First-principles data

## Ti5Si3(10-11) deposited on Bi2Al4O9(001)
r²SCAN+rVV10 results
remark: this method failed a lab check: work of separation
work of separation: 3.23 J/m²

## NiAl(110) deposited on Ge4As2Te7(0001)
r²SCAN+rVV10 results
remark: this method failed a lab check: work of separation
work of separation: 0.93 J/m²